We ran G0W0@r2SCAN on Ba₃Hf₂O₇ (space group I4/mmm, tetragonal) (start: r²SCAN) and found that its least direct gap by G0W0 from r2SCAN is 5.80 eV and its excess of the least direct gap over the band gap by G0W0 from r2SCAN is 0.11 eV.